DFT results

With r²SCAN+rVV10 with HSE06 band edges, we obtain for the N_S defect in Cd2SeS (No. 115) an acceptor ionization energy (0/-) of 0.48 eV and a (0/-) charge transition level below the CBM of 1.28 eV.

With DFT-HSE06, we obtain for the V_As defect in NbO(AsO4) (No. 85) a (3-/5-) charge transition level above the VBM of 3.25 eV and a (3-/5-) charge transition level below the CBM of 1.59 eV.

With DD-RSH-CAM, we obtain for the P_i defect in alpha-trisilicon tetranitride (remark: further charges may be stable) a (3+/2+) charge transition level above the VBM of 1.43 eV, a (3+/2+) charge transition level below the CBM of 5.87 eV, a (2+/+) charge transition level above the VBM of 2.57 eV, a (2+/+) charge transition level below the CBM of 4.73 eV, a (+/0) charge transition level above the VBM of 3.15 eV and a donor ionization energy (+/0) of 4.14 eV.

With DFT-HSE06, we obtain for the O_i defect in MoTeO6 (No. 148) a (+/0) charge transition level above the VBM of 2.20 eV and a donor ionization energy (+/0) of 0.67 eV.

With r²SCAN+rVV10 with HSE06 band edges, we obtain for La on Hg's site in HgIn4P4S (R3m) a (+/0) charge transition level above the VBM of 1.16 eV and a donor ionization energy (+/0) of 0.01 eV.

With DFT-HSE06, we obtain for Mg on In's site in bixbyite In2O3 (Ia-3) an acceptor ionization energy (0/-) of 0.76 eV and a (0/-) charge transition level below the CBM of 1.84 eV.

Calculations on the N_S defect in LiTlS (lithium thallium sulfide) (No. 129) with r²SCAN+rVV10 with HSE06 band edges yield a (3+/2+) charge transition level above the VBM of 0.43 eV, a (3+/2+) charge transition level below the CBM of 1.08 eV, an acceptor ionization energy (0/-) of 0.87 eV and a (0/-) charge transition level below the CBM of 0.64 eV.

With DFT-HSE06, we obtain for the H_i defect in BaMgTe2O7 (No. 40) a (+/-) charge transition level above the VBM of 2.73 eV and a (+/-) charge transition level below the CBM of 1.08 eV.

With DFT-HSE06, we obtain for the (N_i + Sn_Hf) complex in monoclinic hafnium dioxide a (3+/2+) charge transition level above the VBM of 1.23 eV, a (3+/2+) charge transition level below the CBM of 4.46 eV, a (2+/+) charge transition level above the VBM of 2.00 eV, a (2+/+) charge transition level below the CBM of 3.69 eV, a (+/0) charge transition level above the VBM of 2.36 eV and a donor ionization energy (+/0) of 3.33 eV.

Calculations on the (V_O + Li_Be) complex in wurtzite beryllium monoxide (No. 186) with PBE0 (remark: Li_Be–v_O(-3) is lower with its parts further apart) yield a (-/3-) charge transition level above the VBM of 9.45 eV.

With DFT-r2SCAN, we obtain for the Si_Hf defect in zircon-type hafnium(IV) silicate a (+/0) charge transition level above the VBM of 0.08 eV, an acceptor ionization energy (0/-) of 4.33 eV and a (-/2-) charge transition level above the VBM of 4.79 eV.

Calculations on a Tm substitutional on Cu in chalcopyrite CuGaSe<sub>2</sub> with DFT-HSE06 (remark: further charges may be stable; 4f levels left out) yield a (2+/0) charge transition level above the VBM of 1.37 eV and a (2+/0) charge transition level below the CBM of 0.05 eV.